Simulation summary

## SiOCH model surface of methylated a-SiO2 (2.8 Si-CH3/nm², 1.4 OH/nm²), reaction pyrrole → NC4H4* + H* (by N-H scission, opening one of the surface's Si-O bonds), 1.45 nm² cell
optB88-vdW//r²SCAN+rVV10 results
remark: r2SCAN+rVV10 missed its lab check on barriers; one patch of a glass that a learned potential made; the slab may have a lower form
activation energy from the adsorbed state: 2.13 eV
energy of the transition state with respect to the separated reactants: 1.32 eV